r2SCAN with HSE06's shift gives GeSbSeS glass (atomic ratio Ge:Sb:Se:S = 33:28:23:16) (remark: a learned potential made the glass) a refractive index at 1550 nm of 4.162.